r²SCAN run on Si• with Ge, O and Si back bonds near the interface of HfO2/SiO2 on Si0.5Ge0.5(001) coherently strained to Si, 0.4 Å into the Si0.5Ge0.5 from interface 4, the lower (001) face of Si0.5Ge0.5 against SiO2, total charge 0, reaction: Si-H + H2O → Si-OH + H2 (remark: one path at one site in one model; not checked against measurements) finished: E(initial) w.r.t. isolated passivated site (q = 0) + gas-phase H2O = -1.36 eV, E(TS) w.r.t. isolated passivated site (q = 0) + gas-phase H2O = 1.03 eV
optB86b-vdW on r²SCAN geometries run on ditungsten carbide (P-31m), vacancy-assisted Zr migration, occupying the W lattice site, associated with a missing W atom (remark: the same calculation in r2SCAN missed its lab check) finished: diffusion activation energy at constant vacancy concentration = 2.98 eV
HSE06 run on polar orthorhombic (space group No. 29) Hf0.5Zr0.5O2 co-substituted with Ga (3.12% of cation sites) and Sc (3.12% of cation sites) plus compensating O-site vacancies (1.56% of O sites), fully relaxed (zero stress), one Hf15Zr15GaScO63 SQS realization, single ferroelectric domain, Voigt axes 1 ∥ long lattice vector and 3 ∥ P counted from fluorite (remark: not checked against measurements) finished: piezoelectric stress coefficient e33 = -1.14 C/m², piezoelectric stress coefficient e31 = -1.75 C/m², piezoelectric stress coefficient e32 = -1.43 C/m², piezoelectric stress coefficient e15 = -0.27 C/m², piezoelectric stress coefficient e24 = 0.63 C/m²
r²SCAN on r²SCAN+rVV10 geometries run on hydroxylated bixbyite In2O3(111) surface with 3.4 bridging OH groups per nm², O atom (in HO2; bonded to O, and to 2 In of the surface) of the adsorbed product of the step OH* + H2O2 → OOH* + H2O, surface coverage 0.56 nm⁻² (remark: the product may have lower forms) finished: ground-state QTAIM charge of O = -0.62 e
HSE06 run on near-interfacial P atom occupying one Si site in a stack of SiO2 on the polar planes of 4H-SiC, 1.4 Å deep in 4H-SiC from interface 2, SiO2 on the (000-1) C face, 4-fold C-coordinated site (remark: one site in one model; one charge is only metastable; this method missed its lab check; includes rebonding) finished: mass-weighted atomic displacement on charge capture or emission, ΔQ (+1/-1) = 4.3 amu^½ Å
r²SCAN run on rutile tin dioxide, Mn diffusing interstitially, path: the lowest for long-range travel along one line, charge +2 (remark: the supercell may bias an open shell's anisotropy; not checked against measurements) finished: strain derivative of the migration barrier for biaxial strain in the (001) plane (tensile positive) = 2 meV/%, dE_m/dε (uniaxial stress ∥ [100], tensile ε > 0) = 0 meV/%
LDA run on cell of 16 MgO formula units in the NaCl structure with 1 Be substituting for Mg, monoclinic Cm film, (001) epitaxy, isotropic in-plane strain +1%, pseudocubic b ≥ a (remark: the same calculation in r2SCAN+rVV10 missed its lab check; r2SCAN+rVV10 missed a lab check of how strain shifts anatase's soft mode) finished: soft-mode fraction of the ionic dielectric constant along a = 0.23, fractional soft-mode contribution to ε_ion along b = 0.23, relative weight of the soft mode in the phonon part of the permittivity (E ∥ c) = 0.10
LAK with a full core hole on r²SCAN geometries run on gallium zinc oxide (amorphous, 5 Ga per 1 Zn), O atom (neighbours Ga at 1.86 Å (which has 4 O), Ga at 1.89 Å (4 O), Zn at 1.99 Å (4 O); 2.47 Å from the defect) at an O vacancy (charge +2; the missing O was bonded to 2 Ga and 1 Zn; nearest metals Zn at 2.1 Å, Ga at 2.4 Å, Ga at 2.6 Å, Ga at 2.9 Å and Ga at 3.2 Å) (remark: such values missed their lab check; a learned potential made the glass) finished: O K-edge NEXAFS onset shift referenced to the same atom without the defect = -0.01 eV, shift in the center of gravity of the O K-edge absorption relative to the same atom without the defect = -0.39 eV
HSE06 run on rhombohedral lanthanum aluminate (R-3c), Ge interstitial (Ge_i), in the lowest-lying minimum on its diffusion path (remark: rough, as the host's stress is far from linear; a rival form or path lies close; not checked against measurements) finished: relaxation volume (charge state +4, electron reservoir at the VBM) = 21.8 Å3, relaxation volume in charge state +4 with the Fermi level at the conduction band minimum = 16.0 Å3
r²SCAN on HSE06 geometries run on beta-gallium oxide (C2/m), pair made of a C-for-O substitution and a Ti-for-Ga substitution (C_O–Ti_Ga), charge 0, spin 1/2, on the Ga site with 6 O at a mean 2.00 Å and the O site with 3 Ga at a mean 1.87 Å, about Cs symmetry, nucleus: O with 2 Ga at 1.85 to 2.00 Å and 1 Ti at 1.92 Å, 2.89 Å from the atom with the most spin, mean of 2 alike (remark: this charge is never the stable one; in a test radical the isotropic part was over 25% off the all-electron value) finished: isotropic hyperfine parameter a for ¹⁷O = -2.51 MHz, anisotropic ¹⁷O hyperfine coupling constant b (A∥ = a + 2b) = -3.70 MHz
HSE06 run on ordered Hf0.5Zr0.5O2 (Pc), Mn-for-Hf substitution (Mn_Hf), polar orthorhombic phase, Hf and Zr in alternate (001) planes, charge +1, spin 2, about C1 symmetry, nucleus: O with 1 Mn at 1.97 Å, 1 Zr at 2.41 Å and 1 Hf at 2.51 Å, 1.97 Å from the atom with the most spin (remark: a state with opposed spins is lower; the ground state is unsure) finished: ¹⁷O principal hyperfine coupling constant (smallest in magnitude) = 15.5 MHz, principal component of A(¹⁷O) with the second-largest magnitude = 20.2 MHz, ¹⁷O principal hyperfine coupling constant (largest in magnitude) = -73.1 MHz, core correction A1c to the ¹⁷O Fermi-contact hyperfine coupling = 26.0 MHz
r²SCAN run on amorphous In-Ga oxide (In:Ga = 3:1), O atom (bonded to 4 In; 3.61 Å from the defect) at an O vacancy (charge 0; the missing O was bonded to 3 In and 1 Ga; nearest metals In at 1.7 Å, In at 2.0 Å, Ga at 2.4 Å, In at 2.7 Å and In at 3.6 Å) (remark: not checked against measurements; a learned potential made the glass; with the core hole its sign may differ) finished: initial-state O 1s core-level shift (CLS) from the mean O binding energy in the defect-free film = 0.06 eV, initial-state O 1s core-level shift (CLS) from the same atom's binding energy in the pristine structure = -0.03 eV
r²SCAN on HSE06 geometries run on cubic diamond (carbon), pair made of substitutional Mg and a C self-interstitial (Mg_C–C_i), charge -1, spin 1/2, about Cs symmetry, nucleus: Mg with 11 C at 1.88 to 2.58 Å, part of the defect, 3.57 Å from the atom with the most spin finished: magnesium-25 quadrupole coupling constant eQV_zz/h = 17.5 MHz, integrated spin magnetization in the atom's Voronoi volume = 0.001 electrons
PBEsol ΔSCF on r²SCAN+rVV10 geometries run on bare Al(111), surface Al atom (bonded to 7 Al, and to Cl and Ti of the adsorbate; 0.2 Å above the adsorbate-free surface's top heavy atom) beside the adsorbed product of the step TiCl4 → TiCl3* + Cl*, coverage 0.91 per nm² (remark: its lab check passed, but had no case like this; the product may have lower forms) finished: EB(Al 2p3/2) (EF = 0, calibrated to one experimental line) = 73.08 eV, binding energy offset of the aluminum 2p3/2 photoemission peak from the substrate's own peak = 0.44 eV
r²SCAN run on 4H-silicon carbide (P63mc), Ca-for-C substitution (Ca_C), 4H, hexagonal C site, q=+3, 1 unpaired e⁻, Ca displaced from the lattice site (remark: rough, as its electronic state depends on the k-points) finished: 3rd shortest Ca–Si distance, counting neighbors of Ca and of its unrelaxed position = 2.68 Å, longitudinal spring constant between calcium and its 3rd nearest silicon atom among the neighbors of its relaxed and initial positions = 6.9 eV/Å², d(Ca–Si) for the 4th closest Si atom among the neighbours of Ca and of its initial site = 2.77 Å, longitudinal spring constant between calcium and its 4th nearest silicon atom among the neighbors of its relaxed and initial positions = 5.5 eV/Å²
HSE06 on r²SCAN geometries run on gallium zinc oxide (amorphous, 2 Ga per 1 Zn), Zn atom (bonded to 4 O; 3.87 Å from the defect) at interstitial H (charge +1; as a hydroxyl; nearest metals Ga at 2.4 Å, Zn at 2.5 Å, Ga at 2.5 Å, Ga at 2.6 Å and Zn at 3.3 Å) (remark: such values missed their lab check; a learned potential made the glass) finished: ⁶⁷Zn quadrupolar coupling constant C_Q = 18.4 MHz
PBEsol on HSE06 geometries run on monoclinic HfO2 (P21/c), C on O's site next to Sr on Hf's site, charge -1, spin 1/2, on the O site with 3 Hf at a mean 2.08 Å, about C1 symmetry, nucleus: Hf with 7 O at 2.05 to 2.21 Å, 3.04 Å from the atom with the most spin (remark: the isotropic part lacks core polarization) finished: A_iso(¹⁷⁷Hf) = 12.0 MHz, axial part (A∥ − A_iso)/2 of the ¹⁷⁷Hf hyperfine tensor = 0.97 MHz
PBEsol on HSE06 geometries run on anatase titanium dioxide, Cr-for-Ti substitution (Cr_Ti), charge 0, spin 1, about C2v symmetry, nucleus: Ti with 6 O at 1.86 to 2.04 Å, 3.02 Å from the atom with the most spin, mean of 2 alike finished: integrated spin magnetization in the atom's Voronoi volume = 0.016 electrons
optB86b-vdW on r²SCAN geometries run on WSi2 (I4/mmm), Ga on Si's site (remark: not checked against measurements; may not be converged with the cell's size) finished: defect formation energy of dissolved Ga, chemical potentials fixed by bulk Ga and bulk Si = 0.41 eV
CCSD(T)//ωB97X-D3(BJ) run on gas-phase dissociative ionization e⁻ + BCl2(dmp) → BCl(dmp) + Cl⁺ + 2 e⁻, dmp: 3-dimethylaminopropyl (remark: not checked against measurements) finished: thermochemical reaction threshold ΔE(0 K) = 17.97 eV
PBEsol run on polar o-HfO2 with 6.25% of the cations replaced by Tm and 1.56% of the O sites left vacant as compensation, fully relaxed Hf30Tm2O63 supercell, one special quasi-random structure finished: εr^S (static, mean) = 22.2, εaa(0) at fixed strain, a being the long axis = 19.7, strain-clamped static dielectric constant εbb = 24.0, ε33^S (static, polar axis c) = 22.8
r²SCAN+rVV10//rev-vdW-DF2 run on the reaction Cu(acac)2(g) + H2(g) → Cu(s) + Hacac(g) + CH3CCH(g) + CH2CO(g) + H2O(g), Hacac: acetylacetone (enol), acac: acetylacetonate (remark: this method missed its lab check, putting depositions too far uphill) finished: reaction energy without zero-point or thermal corrections = 2.54 eV, ΔG at 200 °C with each gas at 1 bar = 0.71 eV, ΔG at 300 °C with each gas at 1 bar = 0.34 eV, ΔG at 400 °C with each gas at 1 bar = -0.01 eV
r²SCAN on r²SCAN+rVV10 geometries run on amorphous HfAl2O5, one Ne atom, at one cell's bottleneck, centred 1.75 Å from the nearest atom of the undisturbed glass, closest contact Ne to Al 2.02 Å (remark: not checked against measurements; a learned potential made the glass; bonds of the glass change; what the saddle joins is unconfirmed; the barrier is only a lower bound for its path) finished: permeation barrier (highest point on the lowest-barrier path through the glass, relative to the free gas) = 3.50 eV, activation energy for diffusion, from the most stable site to the top of the easiest path through the glass = 2.89 eV
PBEsol on r²SCAN geometries run on Sn_i in amorphous TiB2, relaxed from the largest voids, site-averaged (remark: not checked against measurements; a learned potential made the glass; an estimate, as the glass settled further at some sites; the glass settled further at some sites) finished: solution energy with bulk tin as the reference state = 1.26 eV
r²SCAN run on indium zinc oxide (amorphous, 1 In per 2 Zn), O atom (bonded to 2 In and 2 Zn; 2.76 Å from the defect) at an O vacancy (charge +2; the missing O was bonded to 2 In and 2 Zn; nearest metals Zn at 2.2 Å, Zn at 2.7 Å, In at 2.8 Å, In at 3.0 Å and Zn at 3.1 Å) (remark: not checked against measurements; a learned potential made the glass; without the cell's charged background, about 0.2 eV higher per unit of positive charge; with the core hole its sign may differ) finished: initial-state O 1s core-level shift (CLS) from the mean O binding energy in the defect-free film = 0.49 eV, initial-state O 1s core-level shift (CLS) from the same atom's binding energy in the pristine structure = 0.17 eV
r²SCAN run on amorphous In-Ga-Zn-O (In:Ga:Zn = 1:1:4), O atom (bonded to 1 Ga and 2 Zn; 2.59 Å from the defect) at an O vacancy holding one H (charge -1; as H on metal; the missing O was bonded to 1 In and 2 Zn; nearest metals Zn at 1.6 Å, Zn at 1.8 Å, In at 1.8 Å, Zn at 2.8 Å and In at 2.9 Å) (remark: such values missed their lab check; a learned potential made the glass; metals trap two of the electrons, and in HSE06 such forms are almost never as stable as charge +1) finished: nuclear quadrupole coupling constant C_Q of ¹⁷O = 4.21 MHz, electric field gradient asymmetry parameter = 0.48
r²SCAN+rVV10 on r²SCAN geometries run on Co_i in amorphous Ge2As3Se5, defect charge +1, EF at mid-gap, mean over cells (lowest-energy site in each) (remark: not checked against measurements; a learned potential made the glass; the guest binds to a flaw of the glass in some cells) finished: solution energy with bulk cobalt as the reference state = 0.16 eV, solution energy relative to an isolated Co atom = -4.73 eV
RPBE//rev-vdW-DF2 run on reaction Ru(dmpd)2* → Ru(dmpd)* + dmpd* on Ru(10-15) precovered with 5.9 NH per nm², 1.69 nm² cell, dmpd: 2,4-dimethylpentadienyl (remark: the layer rearranges into a higher form than its reference, and a lower one may exist; the search may have missed a lower arrangement of the layer; DFT didn't follow the whole path; the reactant is unbound in this method, so this means little; the top lies below the separated reactants or products) finished: ETS − EIS, with the adsorbed reactant as initial state = -0.08 eV
r²SCAN+rVV10 run on hydroxylated MgO(111), with 13.1 bridging OH per nm², after replacing 3.3 OH per nm² by F, reaction OH(surface) + 1/2 F2(g) → F(surface) + 1/2 O2(g) + 1/2 H2(g), 0.92 nm² cell (remark: not checked against measurements) finished: integral reaction energy at this coverage, averaged from zero coverage = -1.23 eV
HSE06 run on wurtzite aluminum nitride, Au-for-Al substitution (Au_Al), charge +1, spin 3/2, about C3v symmetry, nucleus: Al with 4 N at 1.88 to 1.89 Å, 3.14 Å from the atom with the most spin, mean of 3 alike finished: ²⁷Al nuclear quadrupole coupling constant (NQCC) = 3.57 MHz, asymmetry parameter η = 0.09, integrated spin magnetization in the atom's Voronoi volume = 0.004 electrons, s-orbital spin population in the atom's PAW sphere = -0.001 electrons, integrated p spin density inside the atomic PAW sphere = -0.001 electrons, Nd↑ − Nd↓ in the atom's PAW sphere = 0.003 electrons
harmonic transition-state theory on rev-vdW-DF2 run on the reaction Si2H6* → 2 SiH3* on Ru/Si-terminated CsCl-type RuSi(110) precovered with 6.2 CO per nm², 0.97 nm² cell (remark: this method missed its lab check on clean surfaces' barriers) finished: lg(k_rev/s⁻¹) at 300 °C, site-normalised, unit coverages = -6.8, log₁₀ of the reaction probability per gas-surface collision at 300 °C, without blocking by the layer = -5.4
HSE06 (relaxed in HSE06) run on amorphous indium gallium zinc oxide (In:Ga:Zn = 1:3:6 in atomic ratio) with interstitial oxygen, average over sites (remark: a learned potential made the glass; not checked against measurements; it may sooner change its charge at some sites; a lower hop is often missed) finished: lowest single-hop barrier (charge -2, the spare oxide ion moves on) = 0.79 eV